{"compound": "gas-phase dissociative ionization e⁻ + ZrCl3(OMe) → ZrCl3 + OCH3⁺ (rearranged) + 2 e⁻", "method": "r²SCAN-D4//ωB97X-D3(BJ)", "remark": "not checked against measurements", "thermochemical threshold energy at 0 K [eV]": 12.27}
{"compound": "electron attachment to an isolated Zn(NCO)2 molecule with dissociation into neutral Zn(NCO) and the NCO⁻ anion", "method": "r²SCAN-D4//ωB97X-D3(BJ)", "remark": "not checked against measurements", "thermochemical threshold energy at 0 K [eV]": 0.90}
{"compound": "CH3OCHF + F⁻ channel of DEA to gaseous CHF2OCH3", "system": "parent molecule: difluoromethyl methyl ether", "method": "r²SCAN-D4//ωB97X-D3(BJ)", "remark": "not checked against measurements", "thermochemical threshold energy at 0 K [eV]": 1.88}
{"compound": "IrO⁺ formation from gas-phase Ir(O)H (e⁻ + Ir(O)H → IrO⁺ + H + 2e⁻)", "method": "B2GP-PLYP-D3(BJ)//ωB97X-D3(BJ)", "remark": "not checked against measurements", "thermochemical threshold energy at 0 K [eV]": 12.46}
{"compound": "gas-phase dissociative ionization e⁻ + RhCp → Rh⁺ + Cp + 2 e⁻", "method": "ωB97M-V//ωB97X-D3(BJ)", "remark": "not checked against measurements; an atom's spin-orbit lowering may be too small", "thermochemical threshold energy at 0 K [eV]": 10.41}
{"compound": "gas-phase dissociative electron attachment e⁻ + RhCp(CO)(py) → Rh(CO)(py)⁻ (rearranged) + Cp", "system": "py: pyridine", "method": "PBE0-D3(BJ)//ωB97X-D3(BJ)", "remark": "not checked against measurements", "thermochemical threshold energy at 0 K [eV]": 1.66}
{"compound": "gas-phase ion-pair formation e⁻ + SbH2Et → SbHEt⁺ + H⁻ + e⁻", "method": "B2GP-PLYP-D3(BJ)//ωB97X-D3(BJ)", "remark": "not checked against measurements", "thermochemical threshold energy at 0 K [eV]": 9.94}
{"compound": "gas-phase DEA channel GeH2(CH=CH2) + e⁻ → C2H3⁻ + GeH2", "method": "B2GP-PLYP-D3(BJ)//ωB97X-D3(BJ)", "remark": "not checked against measurements", "thermochemical threshold energy at 0 K [eV]": 2.01}
{"compound": "MnO + F⁻ channel of DEA to gaseous MnOF", "method": "CCSD(T)//ωB97X-D3(BJ)", "remark": "not checked against measurements", "thermochemical threshold energy at 0 K [eV]": 1.53}
{"compound": "gas-phase dissociative electron attachment e⁻ + Ta(O)Me3 → Ta(O)Me2 + CH3⁻", "method": "CCSD(T)//ωB97X-D3(BJ)", "remark": "not checked against measurements", "thermochemical threshold energy at 0 K [eV]": 3.42}
{"compound": "polar dissociation of an isolated W(CO)2(NH3) molecule to W(CO)(NH3)⁻ and CO⁺ by electron impact", "method": "PBE0-D3(BJ)//ωB97X-D3(BJ)", "remark": "not checked against measurements", "thermochemical threshold energy at 0 K [eV]": 15.76}
{"compound": "polar dissociation of an isolated In(SiCl3)Cl2 molecule to InCl2⁻ and SiCl3⁺ by electron impact", "method": "B2GP-PLYP-D3(BJ)//ωB97X-D3(BJ)", "remark": "not checked against measurements", "thermochemical threshold energy at 0 K [eV]": 7.04}